[transition-state theory on rev-vdW-DF2//r2SCAN+rVV10] dried amorphous SiO2, with strained, exposed Si and 1.4 free OH per nm², reaction O-H* + PH3 → O-PH2* + H2, 1.45 nm² cell, gas at 10 Pa (remark: this method missed its lab check on sticking probabilities; one patch of a glass that a learned potential made; other bonds change too; the slab has a lower form; with estimated vibrations): log10 of the site-normalised net rate (s⁻¹) at 150 °C, parallel reactions not considered = -29.4, log10 of the site-normalised net rate (s⁻¹) at 250 °C, parallel reactions not considered = -23.7, log10 of the site-normalised net rate (s⁻¹) at 350 °C, parallel reactions not considered = -19.9, log10 of the site-normalised net rate (s⁻¹) at 450 °C, parallel reactions not considered = -17.1
[transition-state theory on rev-vdW-DF2//r2SCAN+rVV10] clean tungsten (110) surface, reaction Hthd → thd* + H* (by O-H scission; Hthd = 2,2,6,6-tetramethyl-3,5-heptanedione (enol)), 1.48 nm² supercell, gas pressure 10 Pa (remark: this method missed its lab check on sticking probabilities; with estimated vibrations): log10 of the site-normalised net rate (s⁻¹) at 150 °C, parallel reactions not considered = 3.4, log10 of the site-normalised net rate (s⁻¹) at 250 °C, parallel reactions not considered = 4.2, log10 of the site-normalised net rate (s⁻¹) at 350 °C, parallel reactions not considered = 4.2, log10 of the site-normalised net rate (s⁻¹) at 450 °C, parallel reactions not considered = 4.2
[transition-state theory on r2SCAN+rVV10] amorphous Si3N4 surface with 4.3 NH2 nm⁻² and 4.3 NH nm⁻², reaction Ru(tmm)(CO)3 → Ru(tmm)(CO)2* + CO (Ru(tmm)(CO)3 = tricarbonyl(trimethylenemethane)ruthenium) at a full inhibitor layer of hexafluoroacetylacetone (enol) (bound by Hhfac + NH2* → C5HO2F6* + NH3; 1.7 per nm²), less one molecule per cell,, 1.16 nm² supercell, gas pressure 10 Pa (remark: not checked against measurements; an unconfirmed saddle; its edge-sharing tetrahedra may be unusually reactive; one patch of a glass that a learned potential made; the slab has a lower form; with estimated vibrations): log10 of the site-normalised net rate (s⁻¹) at 150 °C, parallel reactions not considered = -13.9, log10 of the site-normalised net rate (s⁻¹) at 250 °C, parallel reactions not considered = -11.3, log10 of the site-normalised net rate (s⁻¹) at 350 °C, parallel reactions not considered = -9.5
[transition-state theory on r2SCAN+rVV10] amorphous Al2O3 with 7.2 F per nm², reaction MoF6 → MoF5* + F*, 1.11 nm² cell, gas at 10 Pa (remark: this method missed its lab check on sticking probabilities; a lower, reacted state exists; includes a rearrangement of the surface; one patch of a glass that a learned potential made; the product can fall back, so it assumes a further step that takes 1 s; the slab has a lower form): log10 of the site-normalised net rate (s⁻¹) at 150 °C, parallel reactions not considered = 0.1, log10 of the site-normalised net rate (s⁻¹) at 250 °C, parallel reactions not considered = 0.3, log10 of the site-normalised net rate (s⁻¹) at 350 °C, parallel reactions not considered = 0.5, log10 of the site-normalised net rate (s⁻¹) at 450 °C, parallel reactions not considered = 0.5
[transition-state theory on rev-vdW-DF2//r2SCAN+rVV10] clean ruthenium (0001) surface, reaction Ta(NMe2)5 → Ta(NMe2)4* + NMe2* (Ta(NMe2)5 = pentakis(dimethylamido)tantalum) at a full inhibitor layer of butanethiol (bound by BuSH → C4H9S* + ½ H2; 5.7 per nm²), 1.57 nm² supercell, gas pressure 10 Pa (remark: not checked against measurements; a surface atom is drawn up, over an unknown barrier; from a constrained structure, not a true saddle; the final products' energy is unknown; the top may be a constrained point on the way into the layer; with estimated vibrations): log10 of the site-normalised net rate (s⁻¹) at 150 °C, parallel reactions not considered = -80.9, log10 of the site-normalised net rate (s⁻¹) at 250 °C, parallel reactions not considered = -66.7, log10 of the site-normalised net rate (s⁻¹) at 350 °C, parallel reactions not considered = -56.9